GaAgSiSe4 (space group I-4, #82) was studied in TASK, where its computed TASK lowest direct band gap minus fundamental band gap equals 0.27 eV.